Simulation summary

r2SCAN+rVV10 predicts that triclinic C12H13ClO4 (P-1, #2) has an electron effective mass for density of states calculations of 18 m_0, a 300 K effective density of conduction-band states N_C of 1.9e+21 per cm³, an energy separation between the two lowest conduction bands of 0.04 eV, a m_h* of 22 m_0, a m*_DOS,h of 13 m_0 and an effective valence band density of states (300 K) of 1.1e+21 per cm³.
r2SCAN+U gives orthorhombic Ba2UO4 (Pbam, #55) an electron effective mass for density of states calculations of 0.74 m_0, a 300 K effective density of conduction-band states N_C of 1.6e+19 per cm³, an energy of the next same-spin conduction band above the lowest conduction band of 0.26 eV, a m_h* of 8.9 m_0, a m*_DOS,h of 9.4 m_0 and an effective valence band density of states (300 K) of 7.2e+20 per cm³.
r²SCAN gives monoclinic KNa4SbO5 (C2/m, #12) an electron effective mass for density of states calculations of 0.41 m_0, a 300 K effective density of conduction-band states N_C of 6.5e+18 per cm³, an energy separation between the two lowest conduction bands of 2.43 eV, a m_h* of 4.6 m_0, a m*_DOS,h of 8.3 m_0 and an effective valence band density of states (300 K) of 6e+20 per cm³.
r²SCAN gives orthorhombic Er3O2F5 (Pnma, #62) an electron effective mass for density of states calculations of 0.55 m_0, a 300 K effective density of conduction-band states N_C of 1e+19 per cm³, an energy separation between the two lowest conduction bands of 0.30 eV, a m_h* of 2.4 m_0, a m*_DOS,h of 6.2 m_0 and an effective valence band density of states (300 K) of 3.9e+20 per cm³.
r2SCAN+rVV10 predicts that MgCdTeSe (Cc) has an electron effective mass for density of states calculations of 0.17 m_0, a 300 K effective density of conduction-band states N_C of 1.7e+18 per cm³, an energy separation between the two lowest conduction bands of 1.12 eV, a m_h* of 0.73 m_0, a m*_DOS,h of 1.0 m_0 and an effective valence band density of states (300 K) of 2.5e+19 per cm³.
r²SCAN gives NaCu2AsS4 (I-42m) an electron effective mass for density of states calculations of 0.51 m_0, a 300 K effective density of conduction-band states N_C of 9.2e+18 per cm³, an energy separation between the two lowest conduction bands of 1.29 eV, a m_h* of 0.92 m_0, a m*_DOS,h of 1.5 m_0 and an effective valence band density of states (300 K) of 4.6e+19 per cm³.
r2SCAN+rVV10 predicts that tetragonal NaInSnSe4 (I-4, #82) has an electron effective mass for density of states calculations of 0.30 m_0, a 300 K effective density of conduction-band states N_C of 4.1e+18 per cm³, an energy separation between the two lowest conduction bands of 1.26 eV, a m_h* of 1.9 m_0, a m*_DOS,h of 2.3 m_0 and an effective valence band density of states (300 K) of 8.6e+19 per cm³.
r2SCAN+rVV10 gives orthorhombic C10H8N2O5 (Ima2, #46) an electron effective mass for density of states calculations of 5.0 m_0, a 300 K effective density of conduction-band states N_C of 2.8e+20 per cm³, an energy separation between the two lowest conduction bands of 0.41 eV, a m_h* of 2.6 m_0, a m*_DOS,h of 4.0 m_0 and an effective valence band density of states (300 K) of 2e+20 per cm³.
r2SCAN+rVV10 gives rhombohedral Tl8NpS6 (R-3, #148) an electron effective mass for density of states calculations of 4.0 m_0, a 300 K effective density of conduction-band states N_C of 2e+20 per cm³, an energy of the next same-spin conduction band above the lowest conduction band of 0.00 eV, a m_h* of 1.6 m_0, a m*_DOS,h of 3.4 m_0 and an effective valence band density of states (300 K) of 1.6e+20 per cm³.
r2SCAN+rVV10 predicts that orthorhombic Cs5NbS4F2 (Amm2, #38) has an electron effective mass for density of states calculations of 4.0 m_0, a 300 K effective density of conduction-band states N_C of 2e+20 per cm³, an energy separation between the two lowest conduction bands of 0.00 eV, a m_h* of 44 m_0, a m*_DOS,h of 22 m_0 and an effective valence band density of states (300 K) of 2.6e+21 per cm³.
r²SCAN gives rhombohedral BiMgSc2O6 (R3, #146) an electron effective mass for density of states calculations of 10 m_0, a 300 K effective density of conduction-band states N_C of 8.1e+20 per cm³, an energy of the next same-spin conduction band above the lowest conduction band of 3.46 eV, a m_h* of 11 m_0, a m*_DOS,h of 22 m_0 and an effective valence band density of states (300 K) of 2.7e+21 per cm³.
r2SCAN+rVV10 gives K2ThCl6 (P21/c) an electron effective mass for density of states calculations of 29 m_0, a 300 K effective density of conduction-band states N_C of 3.9e+21 per cm³, an energy separation between the two lowest conduction bands of 0.00 eV, a m_h* of 9.1 m_0, a m*_DOS,h of 15 m_0 and an effective valence band density of states (300 K) of 1.4e+21 per cm³.
r2SCAN+rVV10 predicts that tetragonal BaSrOTe (P4/nmm, #129) has an electron effective mass for density of states calculations of 0.44 m_0, a 300 K effective density of conduction-band states N_C of 7.4e+18 per cm³, an energy separation between the two lowest conduction bands of 0.63 eV, a m_h* of 0.85 m_0, a m*_DOS,h of 4.7 m_0 and an effective valence band density of states (300 K) of 2.6e+20 per cm³.
r2SCAN+U gives DyCrO4 (I4122) an electron effective mass for density of states calculations of 6.0 m_0, a 300 K effective density of conduction-band states N_C of 3.7e+20 per cm³, an energy of the next same-spin conduction band above the lowest conduction band of 0.23 eV, a spin splitting between the conduction band edges of 0.65 eV, a m_h* of 5.6 m_0 and a m*_DOS,h of 8.3 m_0.
r²SCAN gives wurtzite boron monophosphide an electron effective mass for density of states calculations of 0.56 m_0, a 300 K effective density of conduction-band states N_C of 1.1e+19 per cm³, a m_h* of 0.42 m_0, a m*_DOS,h of 0.67 m_0, an effective valence band density of states (300 K) of 1.4e+19 per cm³ and a splitting of the top two valence bands of 0.00 eV.
r2SCAN+rVV10 predicts that trigonal CsBiHgCl6 (P312, #149) has an electron effective mass for density of states calculations of 1.2 m_0, a 300 K effective density of conduction-band states N_C of 3.3e+19 per cm³, an energy separation between the two lowest conduction bands of 1.16 eV, a m_h* of 30 m_0, a m*_DOS,h of 23 m_0 and an effective valence band density of states (300 K) of 2.8e+21 per cm³.